Relaxed structures from a DFT study of Mg on In's site next to Sn on In's site in InP (F-43m)

They can include metastable forms and reference structures, such as a clean host or a free molecule. Learned potentials proposed many of the starting structures, and made any amorphous part.

A periodic cell (In126MgP128Sn), relaxed in HSE06:
256
Lattice="-11.8044 11.8044 11.8044 11.8044 -11.8044 11.8044 11.8044 11.8044 -11.8044" pbc="T T T"
In 11.805 8.855 -8.85
In 8.852 11.804 -8.851
P 7.375 7.377 -7.377
P 13.281 7.378 -7.378
P 10.329 10.33 -7.377
In 11.804 5.903 -5.902
In 17.707 5.899 -5.901
In 8.851 8.853 -5.903
In 14.755 8.851 -5.899
In 11.799 11.806 -5.894
In 8.847 14.755 -5.903
P 7.377 4.429 -4.426
P 13.279 4.426 -4.427
P 19.18 4.424 -4.426
P 4.426 7.377 -4.427
P 10.332 7.381 -4.427
P 16.23 7.375 -4.426
P 7.375 10.328 -4.428
P 4.429 13.278 -4.428
P 10.319 13.282 -4.431
In 8.854 5.904 -2.953
In 5.901 8.851 -2.953
In 11.805 8.862 -2.95
In 2.955 11.805 -2.951
In 8.853 11.802 -2.951
In 5.906 14.754 -2.95
In 11.805 2.95 -2.95
In 17.704 2.951 -2.95
In 14.752 5.902 -2.948
In 2.956 17.706 -2.948
P 13.28 1.474 -1.474
P 19.182 1.476 -1.474
P 4.424 4.427 -1.48
P 10.329 4.428 -1.476
P 16.228 4.426 -1.473
P 7.376 7.376 -1.476
P 13.279 7.381 -1.475
P 4.428 10.329 -1.475
P 10.324 10.325 -1.473
P 1.478 13.28 -1.474
P 7.38 13.279 -1.473
P 4.43 16.231 -1.473
P 1.476 19.183 -1.476
In 0.003 0.003 0.001
In 17.706 0 0
In 8.854 2.949 -0.005
In 2.949 2.952 -0.005
In 14.752 2.951 0.002
In 5.899 5.902 -0.006
In 11.803 5.905 -0.001
In 17.703 5.902 0.002
In 2.949 8.855 -0.002
In 8.851 8.852 -0.001
In 14.747 8.859 0.007
In 5.906 11.803 0.001
In 2.955 14.757 0.001
In 0.005 17.713 0.006
P 1.477 -1.474 1.478
P 7.374 -1.475 1.473
P 19.179 -1.476 1.478
P -1.472 1.475 1.48
P 4.424 1.476 1.472
P 10.33 1.475 1.473
P 16.229 1.474 1.475
P 1.474 4.425 1.475
P 7.378 4.427 1.471
P 13.277 4.428 1.478
P 4.426 7.378 1.474
P 10.328 7.379 1.478
P 1.472 10.33 1.474
P 7.379 10.326 1.48
P 4.428 13.28 1.475
P 1.475 16.229 1.476
P -1.476 19.182 1.479
In 8.858 -0.007 2.942
In 14.756 -0.007 2.947
In 5.9 2.952 2.94
In 17.704 2.95 2.949
In 2.944 5.908 2.945
In 8.852 5.902 2.946
In -0.004 8.854 2.95
In 11.808 8.861 2.946
In 2.949 11.807 2.948
In 8.861 11.811 2.946
In -0.008 14.756 2.947
In 5.903 -2.947 2.956
In 2.951 0.004 2.952
In 11.803 2.949 2.951
In 0.003 2.952 2.958
In -2.952 5.903 2.951
In 14.755 5.905 2.952
In 5.901 8.852 2.953
In 5.906 14.757 2.95
In -2.955 17.706 2.954
In 2.952 17.706 2.952
P 7.375 -4.428 4.426
P 13.283 -4.424 4.429
P 4.426 -1.465 4.437
P 10.329 -1.477 4.425
P 16.231 -1.482 4.421
P 1.484 1.476 4.44
P 7.377 1.474 4.416
P 13.282 1.475 4.425
P 19.178 1.475 4.424
P -1.477 4.427 4.427
P 4.425 4.426 4.419
P 10.322 4.427 4.432
P 16.231 4.428 4.426
P 1.472 7.378 4.426
P 7.379 7.37 4.434
P 13.276 7.378 4.427
P -1.478 10.329 4.425
P 4.426 10.332 4.424
P 10.328 10.329 4.426
P -4.423 13.281 4.436
P 1.47 13.28 4.423
P 7.379 13.28 4.425
P -1.477 16.231 4.428
P 4.426 16.23 4.426
In 8.857 -2.958 5.898
In 14.755 -2.954 5.901
In 5.923 -0.003 5.901
In 11.812 -0.007 5.896
In 17.705 -0.005 5.897
In 8.865 2.924 5.889
In 14.76 2.949 5.901
In 2.939 2.98 5.905
In -5.901 5.904 5.901
In -0.004 5.902 5.905
In 5.874 5.915 5.895
In 11.808 5.902 5.902
In -2.951 8.852 5.904
In 2.944 8.862 5.895
In 8.853 8.859 5.902
In -5.903 11.801 5.902
In -0.003 11.804 5.903
In 5.902 11.809 5.899
In -2.951 14.755 5.907
In 2.948 14.755 5.9
P 10.328 -4.428 7.379
P 1.486 -1.469 7.374
P 7.375 -1.485 7.379
P 13.282 -1.475 7.381
P 4.438 1.489 7.4
P 10.338 1.474 7.378
P -4.428 4.429 7.377
P 1.463 4.425 7.388
P 7.372 4.413 7.383
P 13.283 4.427 7.377
P -7.378 7.376 7.379
P -1.477 7.377 7.38
P 4.423 7.391 7.375
P 10.32 7.37 7.376
P -4.426 10.327 7.379
P 1.472 10.328 7.38
P 7.378 10.333 7.376
P 13.274 10.326 7.375
P -1.474 13.279 7.381
P 4.424 13.28 7.377
In 14.75 -5.901 8.848
In 8.853 -0.003 8.832
In 2.965 5.894 8.841
In -5.904 14.754 8.848
In 8.851 -5.905 8.852
In 5.893 -2.955 8.861
In 11.798 -2.946 8.852
In 2.908 0.008 8.904
In 0.001 2.92 8.873
Sn 5.892 2.975 8.862
In 11.815 2.952 8.854
In -2.946 5.895 8.859
In 8.86 5.915 8.88
In 0.01 8.838 8.859
In -5.901 8.851 8.854
In 5.902 8.863 8.852
In 11.802 8.852 8.853
In -2.947 11.799 8.854
In 2.95 11.804 8.853
In 8.855 11.809 8.853
P 10.328 -7.379 10.328
P 7.376 -4.429 10.328
P 13.275 -4.423 10.328
P 4.425 -1.475 10.33
P 10.317 -1.465 10.329
P 1.481 1.496 10.349
P 7.354 1.489 10.316
P -1.47 4.427 10.33
P 4.432 4.397 10.323
P 10.335 4.426 10.33
P -4.427 7.376 10.328
P 1.484 7.356 10.331
P 7.38 7.391 10.332
P -7.379 10.328 10.327
P -1.471 10.322 10.328
P 4.424 10.328 10.33
P 10.331 10.332 10.329
P -4.426 13.278 10.325
In 8.855 -8.853 11.807
In 11.802 -5.903 11.802
In 8.849 -2.954 11.803
In 0.009 0.014 11.783
In 5.851 0.008 11.846
In 11.802 0.003 11.803
In -2.941 2.95 11.806
Mg 2.944 2.929 11.812
In 8.849 2.98 11.815
In -5.898 5.903 11.808
In 0.013 5.88 11.834
In 5.914 5.894 11.79
In 2.953 8.84 11.802
In -8.852 8.855 11.805
In -2.951 8.851 11.804
In 8.859 8.862 11.81
In -5.903 11.805 11.799
In 0.003 11.798 11.803
P 7.377 -7.378 13.28
P 4.426 -4.424 13.28
P 10.328 -4.427 13.278
P 1.474 -1.465 13.281
P 7.381 -1.47 13.268
P -1.467 1.477 13.281
P 4.407 1.496 13.274
P 10.314 1.475 13.27
P -4.424 4.426 13.28
P 1.499 4.411 13.255
P 7.366 4.425 13.292
P -7.378 7.381 13.284
P -1.479 7.38 13.276
P 4.424 7.356 13.271
P 1.477 10.321 13.277
In 2.972 0.014 14.746
In 0.022 2.979 14.733
In 2.921 5.88 14.742
In 5.896 8.839 14.745
In 5.901 -2.943 14.754
In 8.844 0.001 14.76
In 5.882 2.92 14.754
In -2.946 5.901 14.755
In 0.001 8.844 14.754
P 7.378 -4.423 16.227
P 4.423 -1.479 16.236
P 1.474 1.477 16.222
P -1.476 4.424 16.23
P 4.425 4.427 16.225
In 2.951 -2.953 17.708
In 0.004 0.006 17.698
In 2.949 2.949 17.696
In -2.949 2.953 17.704
In -0.001 5.901 17.701
In 5.895 5.895 17.701
P -1.475 1.475 19.18
P 4.424 1.475 19.179
P 1.475 4.426 19.179
In 2.949 -0.002 20.653
In 0 2.952 20.653
P 1.475 1.476 22.13

A periodic cell (In126MgP128Sn), relaxed in DD-r2SCAN (10.3% exact exchange):
256
Lattice="-11.784 11.784 11.784 11.784 -11.784 11.784 11.784 11.784 -11.784" pbc="T T T"
In 11.784 8.839 -8.835
In 8.836 11.784 -8.836
P 7.362 7.364 -7.364
P 13.258 7.365 -7.365
P 10.311 10.312 -7.363
In 11.783 5.893 -5.891
In 17.676 5.889 -5.89
In 8.835 8.837 -5.892
In 14.73 8.835 -5.889
In 11.778 11.785 -5.883
In 8.832 14.73 -5.893
P 7.364 4.422 -4.418
P 13.256 4.419 -4.418
P 19.147 4.416 -4.418
P 4.419 7.364 -4.419
P 10.314 7.369 -4.419
P 16.202 7.362 -4.418
P 7.362 10.31 -4.419
P 4.421 13.256 -4.42
P 10.3 13.259 -4.423
In 11.785 2.946 -2.944
In 17.673 2.946 -2.944
In 8.838 5.895 -2.947
In 14.727 5.892 -2.943
In 5.891 8.836 -2.947
In 11.784 8.847 -2.945
In 2.95 11.785 -2.945
In 8.837 11.781 -2.945
In 5.896 14.729 -2.944
In 2.95 17.676 -2.943
P 13.257 1.472 -1.471
P 19.149 1.474 -1.471
P 4.416 4.419 -1.476
P 10.311 4.421 -1.473
P 16.2 4.419 -1.47
P 7.363 7.364 -1.473
P 13.256 7.368 -1.472
P 4.42 10.311 -1.471
P 10.305 10.307 -1.47
P 1.476 13.257 -1.471
P 7.367 13.256 -1.47
P 4.422 16.203 -1.47
P 1.473 19.15 -1.473
In 0.002 0.003 0.001
In 17.675 0 0.001
In 2.944 2.947 -0.004
In 8.839 2.944 -0.004
In 14.727 2.946 0.003
In 5.888 5.892 -0.005
In 11.782 5.895 0
In 17.673 5.892 0.003
In 2.944 8.84 -0.001
In 8.836 8.837 0
In -0.002 11.788 0
In 5.896 11.783 0.002
In 2.95 14.731 0.002
In 0.005 17.682 0.007
P 1.474 -1.471 1.476
P 7.361 -1.472 1.471
P 19.146 -1.474 1.476
P -1.47 1.473 1.479
P 4.416 1.473 1.47
P 10.312 1.472 1.471
P 16.201 1.472 1.473
P 1.471 4.417 1.473
P 7.365 4.419 1.469
P 13.254 4.421 1.476
P -1.474 7.365 1.471
P 4.418 7.366 1.473
P 10.31 7.366 1.476
P 1.469 10.313 1.472
P 7.367 10.308 1.479
P 4.421 13.257 1.474
P 1.473 16.201 1.474
P -1.474 19.149 1.477
In 2.946 0.004 2.948
In 8.843 -0.007 2.938
In 14.73 -0.006 2.943
In 5.89 2.947 2.935
In 11.783 2.944 2.947
In 17.673 2.946 2.945
In -2.947 5.893 2.946
In 2.939 5.898 2.941
In 8.837 5.892 2.942
In 14.73 5.895 2.947
In -0.004 8.839 2.946
In 5.891 8.837 2.949
In 11.788 8.846 2.942
In 2.944 11.787 2.943
In 8.846 11.791 2.941
In -0.008 14.73 2.943
In 5.896 14.731 2.946
In -2.95 17.676 2.95
In 2.947 17.675 2.948
In 5.893 -2.941 2.952
In 0.003 2.946 2.954
P 7.363 -4.42 4.419
P 13.26 -4.416 4.423
P 4.418 -1.463 4.43
P 10.311 -1.474 4.418
P 16.203 -1.48 4.414
P 1.481 1.473 4.433
P 7.364 1.472 4.41
P 13.259 1.472 4.418
P 19.145 1.473 4.417
P -1.475 4.419 4.42
P 4.417 4.419 4.413
P 10.305 4.42 4.425
P 16.203 4.421 4.419
P 1.469 7.365 4.42
P 7.366 7.357 4.427
P 13.253 7.366 4.42
P -1.475 10.312 4.419
P 4.418 10.314 4.417
P 10.31 10.311 4.419
P -4.415 13.259 4.429
P 1.467 13.257 4.416
P 7.366 13.257 4.418
P -1.474 16.203 4.421
P 4.419 16.202 4.419
In 8.842 -2.953 5.888
In 14.73 -2.948 5.892
In 5.913 -0.003 5.891
In 11.792 -0.007 5.887
In 17.675 -0.005 5.888
In 8.851 2.919 5.879
In 14.734 2.944 5.891
In 2.934 2.975 5.896
In -5.891 5.895 5.891
In -0.004 5.892 5.896
In 5.864 5.905 5.885
In 11.788 5.892 5.893
In -2.946 8.837 5.894
In 2.939 8.847 5.886
In 8.838 8.844 5.892
In -5.893 11.781 5.892
In -0.003 11.784 5.894
In 5.892 11.789 5.89
In -2.945 14.73 5.898
In 2.942 14.73 5.89
P 10.31 -4.42 7.367
P 1.484 -1.467 7.361
P 7.363 -1.482 7.367
P 13.259 -1.472 7.369
P 4.43 1.486 7.387
P 10.32 1.472 7.366
P -4.42 4.422 7.365
P 1.46 4.417 7.376
P 7.36 4.406 7.37
P 13.26 4.419 7.365
P -7.366 7.364 7.367
P -1.475 7.364 7.368
P 4.415 7.378 7.363
P 10.303 7.357 7.364
P -4.419 10.31 7.367
P 1.47 10.31 7.368
P 7.365 10.316 7.365
P 13.251 10.308 7.363
P -1.471 13.257 7.369
P 4.416 13.258 7.365
In 8.836 -5.895 8.838
In 14.725 -5.891 8.834
In 5.883 -2.95 8.846
In 11.778 -2.941 8.837
In 8.839 -0.004 8.817
In 11.794 2.947 8.839
Sn 5.882 2.97 8.848
In -2.942 5.885 8.845
In 2.959 5.884 8.827
In -5.891 8.836 8.839
In 0.01 8.823 8.844
In 5.892 8.848 8.838
In 11.781 8.837 8.838
In -2.942 11.779 8.839
In 2.945 11.784 8.838
In 8.84 11.789 8.838
In -5.894 14.729 8.834
In 2.903 0.007 8.888
In 0.001 2.915 8.858
In 8.845 5.905 8.865
P 13.256 -10.311 10.309
P 10.311 -7.366 10.311
P 7.363 -4.422 10.311
P 13.252 -4.415 10.311
P 4.417 -1.472 10.312
P 10.3 -1.463 10.312
P 1.478 1.493 10.331
P 7.342 1.486 10.3
P -1.468 4.419 10.313
P 4.423 4.39 10.306
P 10.317 4.419 10.313
P 1.481 7.343 10.314
P -4.419 7.364 10.311
P 7.367 7.378 10.315
P -7.367 10.311 10.309
P -1.468 10.304 10.311
P 4.417 10.311 10.313
P 10.313 10.314 10.312
P -4.418 13.256 10.309
In 8.84 -8.838 11.787
In 11.782 -5.893 11.783
In 2.938 -2.94 11.792
In 8.834 -2.949 11.784
In 0.009 0.014 11.763
In 5.842 0.007 11.827
In -2.936 2.945 11.786
Mg 2.938 2.924 11.791
In 8.834 2.975 11.796
In -5.888 5.894 11.789
In 0.013 5.87 11.814
In 5.903 5.884 11.77
In -8.837 8.84 11.786
In -2.947 8.836 11.784
In 2.948 8.825 11.782
In 8.844 8.847 11.791
In -5.893 11.785 11.78
In 0.003 11.778 11.784
P 7.369 -1.467 13.246
P 10.297 1.473 13.248
P 1.497 4.404 13.233
P 4.416 7.343 13.249
P 7.364 -7.365 13.258
P 4.418 -4.416 13.258
P 1.471 -1.463 13.259
P -1.465 1.475 13.259
P 4.399 1.493 13.252
P -4.417 4.419 13.258
P 7.353 4.417 13.27
P -7.365 7.369 13.261
P -1.477 7.368 13.254
P 1.475 10.303 13.255
In 5.89 -2.937 14.729
In 2.967 0.014 14.721
In 8.829 0.001 14.736
In 5.872 2.915 14.729
In 0.022 2.974 14.708
In -2.941 5.891 14.73
In 2.916 5.87 14.717
In 0 8.829 14.729
In 5.886 8.823 14.72
P 7.365 -4.415 16.2
P 4.416 -1.477 16.208
P 1.471 1.475 16.194
P -1.473 4.416 16.203
P 4.417 4.419 16.198
In 2.946 -2.947 17.678
In 0.004 0.007 17.668
In -2.944 2.948 17.674
In 2.944 2.945 17.666
In -0.001 5.891 17.671
In 5.885 5.885 17.671
P -1.473 1.473 19.147
P 4.416 1.472 19.147
P 1.472 4.419 19.146
In 2.944 -0.001 20.618
In 0 2.947 20.618

A periodic cell (In126MgP128Sn), relaxed in r2SCAN:
256
Lattice="-11.8135 11.8135 11.8135 11.8135 -11.8135 11.8135 11.8135 11.8135 -11.8135" pbc="T T T"
In 11.813 8.861 -8.857
In 8.858 11.813 -8.858
P 7.38 7.382 -7.382
P 13.291 7.383 -7.383
P 10.337 10.337 -7.382
In 11.813 5.908 -5.906
In 17.72 5.904 -5.905
In 8.857 8.859 -5.907
In 14.767 8.857 -5.903
In 11.807 11.814 -5.898
In 8.854 14.767 -5.908
P 7.383 4.433 -4.429
P 13.289 4.43 -4.429
P 19.195 4.427 -4.429
P 4.43 7.382 -4.43
P 10.339 7.387 -4.43
P 16.243 7.381 -4.429
P 7.381 10.336 -4.431
P 4.432 13.289 -4.431
P 10.326 13.292 -4.434
In 11.815 2.953 -2.951
In 17.718 2.954 -2.951
In 8.86 5.909 -2.955
In 14.763 5.907 -2.95
In 5.905 8.858 -2.955
In 11.814 8.869 -2.952
In 2.957 11.814 -2.952
In 8.859 11.811 -2.953
In 5.911 14.765 -2.952
In 2.958 17.72 -2.95
P 13.29 1.476 -1.475
P 19.197 1.478 -1.474
P 4.427 4.43 -1.48
P 10.337 4.432 -1.477
P 16.241 4.43 -1.474
P 7.381 7.382 -1.476
P 13.289 7.387 -1.476
P 4.431 10.337 -1.475
P 10.331 10.333 -1.474
P 1.479 13.291 -1.474
P 7.385 13.29 -1.474
P 4.433 16.244 -1.474
P 1.477 19.198 -1.476
In 0.003 0.003 0.001
In 17.72 0 0
In 2.951 2.955 -0.004
In 8.861 2.952 -0.004
In 14.764 2.953 0.003
In 5.903 5.906 -0.005
In 11.812 5.91 0
In 17.717 5.907 0.003
In 2.951 8.862 -0.001
In 8.858 8.859 0
In -0.002 11.817 0
In 5.91 11.812 0.002
In 2.958 14.768 0.002
In 0.005 17.727 0.007
P 1.477 -1.475 1.48
P 7.38 -1.476 1.475
P 19.194 -1.477 1.479
P -1.474 1.476 1.482
P 4.427 1.477 1.474
P 10.338 1.476 1.475
P 16.241 1.476 1.477
P 1.475 4.428 1.477
P 7.383 4.43 1.473
P 13.287 4.432 1.48
P -1.477 7.383 1.475
P 4.429 7.384 1.476
P 10.336 7.385 1.48
P 1.473 10.339 1.476
P 7.385 10.334 1.482
P 4.432 13.29 1.477
P 1.476 16.242 1.478
P -1.478 19.197 1.48
In 8.865 -0.007 2.945
In 5.905 2.955 2.943
In 2.946 5.913 2.948
In 8.859 5.907 2.949
In 11.818 8.869 2.949
In 8.868 11.821 2.949
In 5.908 -2.949 2.959
In 2.953 0.004 2.955
In 14.767 -0.006 2.95
In 0.003 2.954 2.961
In 11.812 2.951 2.954
In 17.718 2.953 2.952
In -2.955 5.908 2.954
In 14.767 5.91 2.955
In -0.004 8.861 2.953
In 5.906 8.859 2.956
In 2.952 11.817 2.951
In -0.008 14.768 2.95
In 5.911 14.768 2.953
In -2.958 17.72 2.957
In 2.954 17.72 2.955
P 7.381 -4.431 4.43
P 13.293 -4.428 4.433
P 4.429 -1.467 4.441
P 10.337 -1.478 4.429
P 16.243 -1.484 4.425
P 1.485 1.476 4.444
P 7.382 1.475 4.42
P 13.292 1.476 4.429
P 19.192 1.476 4.428
P -1.479 4.43 4.431
P 4.428 4.43 4.423
P 10.331 4.431 4.436
P 16.244 4.432 4.43
P 1.473 7.384 4.431
P 7.385 7.376 4.438
P 13.287 7.385 4.431
P -1.479 10.338 4.43
P 4.429 10.34 4.428
P 10.336 10.337 4.43
P -4.426 13.292 4.44
P 1.471 13.29 4.427
P 7.385 13.29 4.429
P -1.478 16.244 4.432
P 4.43 16.242 4.43
In 8.864 -2.961 5.903
In 14.766 -2.956 5.907
In 5.927 -0.003 5.906
In 11.821 -0.007 5.901
In 17.719 -0.005 5.902
In 8.873 2.926 5.894
In 2.941 2.982 5.91
In 14.771 2.952 5.906
In -5.906 5.909 5.906
In -0.004 5.906 5.911
In 5.879 5.92 5.899
In 11.817 5.907 5.908
In -2.954 8.86 5.909
In 2.947 8.87 5.9
In 8.86 8.867 5.907
In -5.908 11.811 5.907
In -0.003 11.813 5.908
In 5.906 11.819 5.905
In -2.953 14.767 5.913
In 2.95 14.767 5.905
P 10.336 -4.431 7.385
P 1.487 -1.471 7.38
P 7.381 -1.486 7.385
P 13.292 -1.476 7.387
P 4.439 1.488 7.405
P 10.346 1.475 7.384
P -4.431 4.433 7.384
P 1.463 4.428 7.395
P 7.379 4.418 7.387
P 13.294 4.43 7.383
P -7.384 7.382 7.385
P -1.478 7.383 7.387
P 4.426 7.397 7.381
P 10.329 7.376 7.382
P -4.43 10.336 7.386
P 1.474 10.336 7.386
P 7.384 10.342 7.383
P 13.284 10.334 7.382
P -1.475 13.29 7.388
P 4.427 13.291 7.383
In 8.861 -0.003 8.839
In 2.967 5.899 8.849
In 8.858 -5.909 8.86
In 14.762 -5.905 8.856
In 5.898 -2.958 8.869
In 11.808 -2.949 8.859
In 2.909 0.007 8.911
In 0.001 2.921 8.881
Sn 5.896 2.977 8.871
In 11.824 2.955 8.862
In -2.949 5.9 8.867
In 8.867 5.92 8.888
In 0.01 8.845 8.866
In -5.906 8.858 8.861
In 5.907 8.87 8.86
In 11.811 8.859 8.861
In -2.949 11.808 8.861
In 2.953 11.814 8.86
In 8.862 11.819 8.86
In -5.909 14.765 8.856
P 13.289 -10.337 10.335
P 10.336 -7.385 10.337
P 7.382 -4.433 10.337
P 13.285 -4.426 10.337
P 4.428 -1.476 10.339
P 10.325 -1.467 10.338
P 7.361 1.488 10.327
P -1.471 4.43 10.339
P 4.432 4.4 10.335
P 10.343 4.43 10.339
P -4.43 7.382 10.337
P 1.485 7.361 10.34
P 7.386 7.397 10.34
P -7.385 10.337 10.335
P -1.472 10.33 10.337
P 4.428 10.337 10.339
P 10.339 10.34 10.337
P -4.43 13.289 10.334
P 1.483 1.498 10.359
In 8.862 -8.86 11.817
In 11.812 -5.907 11.812
In 8.857 -2.957 11.814
In 2.945 -2.947 11.822
In 0.009 0.014 11.792
Mg 2.946 2.931 11.821
In -2.944 2.952 11.815
In 8.856 2.982 11.826
In -5.903 5.908 11.818
In 0.013 5.884 11.844
In 5.918 5.899 11.799
In 2.955 8.847 11.811
In -8.859 8.862 11.815
In -2.954 8.858 11.814
In 8.866 8.87 11.82
In -5.908 11.814 11.809
In 0.003 11.807 11.813
In 5.856 0.008 11.857
P 7.383 -7.383 13.291
P 4.429 -4.427 13.291
P 1.475 -1.466 13.292
P 7.387 -1.471 13.28
P -1.468 1.478 13.292
P 4.408 1.498 13.283
P 10.323 1.476 13.282
P -4.427 4.43 13.291
P 1.503 4.413 13.264
P 7.371 4.428 13.303
P -7.384 7.387 13.295
P -1.48 7.386 13.287
P 4.426 7.361 13.282
P 1.478 10.329 13.288
In 0.022 2.982 14.744
In 5.905 -2.945 14.766
In 2.975 0.014 14.758
In 8.851 0.001 14.773
In 5.886 2.921 14.766
In -2.948 5.906 14.767
In 2.922 5.884 14.754
In 5.9 8.845 14.757
In 0.001 8.851 14.766
P 7.383 -4.426 16.241
P 4.427 -1.48 16.249
P 1.475 1.478 16.235
P -1.477 4.427 16.243
P 4.428 4.43 16.238
In 2.953 -2.955 17.722
In 0.005 0.007 17.712
In -2.951 2.955 17.718
In 2.951 2.952 17.71
In -0.001 5.906 17.715
In 5.899 5.9 17.715
P -1.476 1.477 19.195
P 4.427 1.476 19.195
P 1.476 4.43 19.194
In 2.951 -0.001 20.67
In 0 2.955 20.67
